Within AM05, Br1 Ca1 Sb1 (space group #43) is found to have an energy of formation of -0.90 eV per atom.

Within PBEsol, rubidium potassium manganese fluoride (RbKMnF4) (space group #107) is found to have an energy of formation of -2.53 eV per atom.

copper aluminum gallium oxide (Cu4AlGa3O8) (space group #164) was studied in PBEsol, where its energy of formation equals -1.59 eV per atom.

ordered Hf0.25Zr0.75O2 (space group #38) was studied in PBE, where its energy of formation equals -3.45 eV per atom.